Computed values

Crystal, Symmetry, Method, Remark, Result
KPtF6 (potassium hexafluoroplatinate(V)), R-3, DFT (PBEsol), without LO-TO splitting, highest-frequency Γ mode without LO–TO splitting 618 cm⁻¹
ordered BaSe0.25Te0.75, Pmmm, MACE-MPA-0 (machine-learned potential), -, G_Hill 19.13 GPa; E_Hill 47.57 GPa; Poisson's ratio (Hill) 0.243; longitudinal sound speed in the polycrystalline material 3.383 km/s; S-wave velocity of the polycrystalline material 1.970 km/s; Debye characteristic temperature from elastic data 186.3 K